DFT results

detailed balance with unit sticking on rev-vdW-DF2 gives TaF₃ on Al-terminated Al₃Ta(110) (remark: this method missed its lab check on binding energies) a log10 of the desorption rate constant in s⁻¹ (200 °C) of -17.4, a log10 of the desorption rate constant in s⁻¹ (300 °C) of -11.3 and a log10 of the desorption rate constant in s⁻¹ (400 °C) of -7.1.
HSE06 on r2SCAN geometries gives an O atom (bonded to 1 In, 1 Ga and 2 Zn; to 1 In, 1 Ga and 1 Zn without the defect; 3.74 Å from the defect) at interstitial H (charge -1; as a hydroxyl; nearest metals Zn at 2.4 Å, Zn at 2.5 Å, Ga at 2.5 Å, Zn at 2.9 Å and Zn at 3.1 Å) in amorphous InGaZnO4 (cooled at 270 K/ps) (remark: such values missed their lab check; a learned potential made the glass; metals trap two of the electrons, and in HSE06 such forms are almost never as stable as charge +1) a quadrupole coupling C_Q of ¹⁷O of 1.95 MHz.
LC-ωPBE-D3(BJ)/SMD//B3LYP-D4 gives the aqueous cleavage of the Si-N bond of Si(OH)2-NH in the ring Si(OH)2NH(SiH2NH)3 (a cluster model of silicon nitride) by F⁻ (3 further explicit waters, etchant at 1 mol/L, an alternative to the lowest path found, associative path) (remark: this method missed its lab check; ωB97M-V's Si-N barriers are far below those from measured etch rates) a Gibbs energy barrier at 25 °C (largest rise from the reactants or any minimum reached first) of 83.8 kJ/mol.
scalar-relativistic r2SCAN predicts that the isolated neutral Sc–Bi diatomic system (lowest electronic state found) has a highest occupied orbital energy (0.7 Å apart) of -3.35 eV, a highest occupied orbital energy (0.8 Å apart) of -3.55 eV, a highest occupied orbital energy (0.9 Å apart) of -4.59 eV, a highest occupied orbital energy (1 Å apart) of -4.63 eV, a highest occupied orbital energy (1.1 Å apart) of -4.51 eV and a highest occupied orbital energy (1.2 Å apart) of -3.63 eV.
scalar-relativistic CCSD(T) gives the isolated neutral Na–Lu diatomic system (lowest electronic state found, relative to the separate atoms) (remark: not checked against measurements) an interaction energy (1.2 Å apart) of 41.89 eV, an interaction energy (1.3 Å apart) of 28.89 eV, an interaction energy (1.4 Å apart) of 20.18 eV, an interaction energy (1.5 Å apart) of 14.16 eV, an interaction energy (1.6 Å apart) of 9.999 eV and an interaction energy (1.8 Å apart) of 5.275 eV.
ωB97M-V//ωB97X-D3(BJ) predicts that gas-phase ligand exchange between SiH₂Cl₂ and SiH₃N(CH₃)₂ to form SiHCl₂N(CH₃)₂ and SiH₄ (remark: not checked against measurements; part of the path wasn't followed, so the barrier may be higher) has an activation enthalpy at 298 K (from separated reactants, singlet path) of 68.3 kJ/mol.
rev-vdW-DF2 gives stepped Mo(321) with one Mo atom at a depth of 2.3 Å replaced by C (C relaxes off the site) (remark: this method missed its lab check on pure metals; a host atom moved far off its site) a substitution energy (C taken from gaseous CH4 minus 2 H2, Mo returned to solid Mo) of 2.09 eV and a segregation energy (from the like site 4.0 Å deep, negative if this site is favored) of -1.56 eV.
rev-vdW-DF2 predicts that the reaction N2O* → NO* + N* on Ni(111) (remark: this method missed its lab check) has an activation barrier from the adsorbed reactant of 0.34 eV and an energy of the transition state relative to the gas-phase reactant of -0.26 eV.